When orthorhombic Ga4Sc3 (space group Immm, #71) is calculated with DFT (r2SCAN), the Sc 3d PDOS at EF (states/eV/Sc atom) is 0.79, the Ga 4s PDOS at EF (states/eV/Ga atom) is 0.015 and the Ga 4p PDOS at EF (states/eV/Ga atom) is 0.20.

When hexagonal B6HfNb2 (space group P6/mmm, #191) is calculated with DFT (r2SCAN), the Vzz at the Hf nucleus is 7.91 ×10²¹ V/m², the Hf-site field-gradient asymmetry parameter is 0.00, the magnitude of the Hf quadrupole coupling constant is 645 MHz, the highest-frequency Hf NQR line is 138 MHz, the Vzz at the Nb nucleus is 5.23 ×10²¹ V/m² and the Nb-site field-gradient asymmetry parameter is 0.00.